Simulation summary

According to SG4, Zr6CuSn in No. 200 has a volume of 20.6 Å³/atom.

At the HSE level, Au2ZnGa2 in No. 164 shows an elastic constant C33 of 200.9 GPa, an elastic constant C44 of 38.06 GPa, a Poisson's ratio (Hill average) of 0.331, a longitudinal speed of sound in a polycrystal of 3.669 km/s, a transverse speed of sound in a polycrystal of 1.843 km/s and an elastic Debye temperature of 235.0 K.

According to HSE, NaLiSrSiO4 in No. 82 has a density of 3.634 g/cm³, a mean distance to the nearest neighbour of 1.878 Å, a lattice constant a of 5.341 Å, a lattice constant c of 6.717 Å, a mean distance from Li to its 4 nearest neighbours of 1.959 Å and a mean distance from Na to its 4 nearest neighbours of 2.253 Å.

According to GGA-PBEsol, Rb2CaMgF6 in No. 225 (remark: without LO-TO splitting) has a top optical phonon of 473 cm-1.

According to HSE12s, ScGe2InSe5 in P3m1 has a calculated band gap of 0.00 eV.

At the PET-MAD-S 1.6 (machine-learned potential) level, VRh3 in Pm-3m (-1.2% uniaxial strain along [001]) shows a lowest optical phonon at the zone centre (negative if imaginary) of 147.1 cm⁻¹.

At the PET-OMAD-S (machine-learned potential) level, CGe8Si3 in No. 156 shows an energy of formation of 0.23 eV/atom.

At the r²SCAN+rVV10+SOC level, Sr3Ga2SnSi in No. 44 shows a volume of 28.5 Å³/atom.

At the r²SCAN level, MnIr2Al3 in No. 123 shows a density of states within about 0.2 eV of the Fermi level of 0.290 states/eV per atom, a spin polarisation near the Fermi level of -18.91 % and a largest spin moment on one atom of 3.025 μB.

At the GGA-PBEsol level, Hf2V3NbN6 in No. 187 shows a bulk modulus of 310 GPa.

At the HSE level, BaLa in No. 187 (remark: doubtful) shows a mean Fermi velocity of 2.319 10⁵ m/s.

At the MACE-MPA-0 (machine-learned potential) level, Sr2Cu2HgO2Se2 in No. 139 shows a volume of 19.2 Å³/atom.

According to DFT-LDA, hafnium orthosilicate (HfSiO4) in No. 141 has an energy of formation of -3.55 eV/atom. Experimentally, HfSiO4 (I41/amd) has a formation enthalpy of -2050.6 kJ/mol (hafnon (zircon structure), 298 K, drop solution calorimetry).

At the vdW-DF2 level, TaBSe in No. 166 shows a calculated band gap of 0.00 eV.

At the GGA-PBEsol level, CsNa2SbO4 in I-42m shows a static permittivity of 7.0.

According to GGA-PBEsol, MgTiIrIn in No. 216 has an elastic constant C44 of 80.42 GPa, a Poisson's ratio (Hill average) of 0.366, a longitudinal speed of sound in a polycrystal of 4.619 km/s, a transverse speed of sound in a polycrystal of 2.123 km/s and an elastic Debye temperature of 280.8 K.

According to r²SCANh, InS in P-6m2 has a calculated smallest direct gap of 1.782 eV. Experiment gives InS (β, orthorhombic) a smallest direct gap of 2.58 eV.

According to r²SCAN, ordered Ga0.5Al0.5N in No. 129 has a lattice constant a of 2.921 Å, a lattice constant c of 8.289 Å, a density of 5.858 g/cm³, a mean distance to the nearest neighbour of 2.026 Å, a shortest distance from N to its first shell of neighbours of 1.994 Å and a longest distance from N to its first shell of neighbours of 2.157 Å.

According to SevenNet-l3i5 (machine-learned potential), RbNbSe3 in Cmc21 (+1% biaxial strain in the (001) plane) has an energy relative to the unstrained cell of 0.420 meV/atom and a mean in-plane stress, positive in tension of 0.226 GPa.

At the HSE level, LiVN2 in I-42d shows a mean electron mass of 0.58 m_e.

At the optB88-vdW level, YZn3Al2 in No. 191 shows an energy of formation of -0.23 eV/atom.

At the MACE-MPA-0 (machine-learned potential) level, TaW4Ti in Cmm2 shows a bulk modulus of 227 GPa.

According to r²SCAN, CrB-type nickel monoboride (+4.5% [010]/[100] shear strain) has a calculated band gap of 0.00 eV. In experiments on unstrained NiB (Cmcm), the band gap is 0 eV (metallic, no gap).

At the r²SCAN level, MgY2HfO6 in No. 148 shows a hole mass (harmonic mean over directions) of 1.300 m_e.

At the GGA-PBEsol level, eta-Ti3N2 in R-3m shows a volume of 11.2 Å³/atom.

According to GGA-PBEsol, MgZn4S3Se2 in R3m has a lattice constant a of 3.904 Å, a lattice constant c of 47.97 Å, a density of 4.247 g/cm³, a mean distance to the nearest neighbour of 2.367 Å, a shortest distance from Mg to its first shell of neighbours of 2.410 Å and a longest distance from Mg to its first shell of neighbours of 2.454 Å.

According to GGA-PBEsol, BaCuSnSb in No. 63 has a lowest optical phonon at the zone centre (negative if imaginary) of 23.98 cm⁻¹.

At the HISS+SOC level, Li6As2O6SeS in No. 146 shows a volume of 14.5 Å³/atom.

At the r²SCAN+SOC level, Ga4N2PSb in No. 8 shows a density of states within about 0.2 eV of the Fermi level of 0.238 states/eV per atom.

At the rVV10 level, TeCl in No. 12 shows a highest zone-centre vibration of the computed cell of 274.7 cm⁻¹.

At the r²SCAN level, In2SSe2 in Cm (remark: doubtful) shows a static permittivity of 11.4.

At the DD-PBE0 level, Mg2SSe in P-4m2 (-2.4% uniaxial strain along [001]) shows a calculated band gap of 4.40 eV.